First-principles data

PET-OMat-S (machine-learned potential) gives Pb2Si3C4Ge (space group R3m) (under 6 GPa pressure) a wavenumber of the lowest-lying optical phonon at the Brillouin zone centre (negative if imaginary) of 47.63 cm⁻¹.
PET-OMAD-S (machine-learned potential) predicts that Pb3Se4 (space group C2/m) has a wavenumber of the lowest-lying optical phonon at the Brillouin zone centre (negative if imaginary) of 39.16 cm⁻¹.
DFT-HSE06 predicts that LiCo2GaO4 (space group I-42m) (remark: not the ground state) has a wavenumber of the lowest-lying optical phonon at the Brillouin zone centre (negative if imaginary) of 174.1 cm⁻¹.
DFT-PBEsol gives MgTe (space group R3m) (at 2 GPa) a wavenumber of the lowest-lying optical phonon at the Brillouin zone centre (negative if imaginary) of 28.51 cm⁻¹, an average κL at room temperature of 4.418 W/(m·K), a lattice thermal conductivity perpendicular to the c axis at room temperature of 4.516 W/(m·K), a c-axis lattice thermal conductivity at room temperature of 4.222 W/(m·K) and a Tr(κL)/3 at room temperature with zero isotopic mass variance of 4.523 W/(m·K).
PET-MAD-S 1.6 (machine-learned potential) gives Ba2Cu3S5 (space group Cmmm) a wavenumber of the lowest-lying optical phonon at the Brillouin zone centre (negative if imaginary) of 35.69 cm⁻¹.
DFT-PBEsol predicts that HfIrCu (space group Cmcm) (biaxially strained by +1.6% in the (010) plane) has a wavenumber of the lowest-lying optical phonon at the Brillouin zone centre (negative if imaginary) of 82.53 cm⁻¹.
DFT-PBEsol predicts that rocksalt ZnO (space group Fm-3m) (+1.8% shear, axes [110] and [001]) has a wavenumber of the lowest-lying optical phonon at the Brillouin zone centre (negative if imaginary) of 235.0 cm⁻¹.
rVV10 predicts that Hf3InN (space group Pm-3m) has a wavenumber of the lowest-lying optical phonon at the Brillouin zone centre (negative if imaginary) of 78.58 cm⁻¹.
DFT-HSE06 predicts that BeHg3S4 (space group I-42m) (biaxially strained by +0.5% in the (001) plane) has a wavenumber of the lowest-lying optical phonon at the Brillouin zone centre (negative if imaginary) of 34.61 cm⁻¹.
MACE-MPA-0 (machine-learned potential) gives tetragonal Bi2Pd a wavenumber of the lowest-lying optical phonon at the Brillouin zone centre (negative if imaginary) of 36.92 cm⁻¹.
DFT-r2SCAN predicts that Sc4Y3N7 (space group Immm) has a wavenumber of the lowest-lying optical phonon at the Brillouin zone centre (negative if imaginary) of 107.9 cm⁻¹, an average κL at room temperature of 8.911 W/(m·K) and a Tr(κL)/3 at room temperature with zero isotopic mass variance of 8.912 W/(m·K).
DFT-HSE06 gives Ag8Al (space group I4/mmm) a wavenumber of the lowest-lying optical phonon at the Brillouin zone centre (negative if imaginary) of 77.32 cm⁻¹.
DFT-r2SCAN gives Cd2Au3Si (space group R-3m) a wavenumber of the lowest-lying optical phonon at the Brillouin zone centre (negative if imaginary) of -54.59 cm⁻¹.
DFT-r2SCAN gives Co2PdSn4 (space group R-3m) a wavenumber of the lowest-lying optical phonon at the Brillouin zone centre (negative if imaginary) of 91.38 cm⁻¹.
DFT-r2SCAN gives Fe6Co4MnNi (space group C2/m) a wavenumber of the lowest-lying optical phonon at the Brillouin zone centre (negative if imaginary) of 139.2 cm⁻¹.
DFT-PBEsol gives GaAl3P2Sb2 (space group R3m) (+1.2% shear, axes [11-20] and [1-100]) a wavenumber of the lowest-lying optical phonon at the Brillouin zone centre (negative if imaginary) of 40.51 cm⁻¹.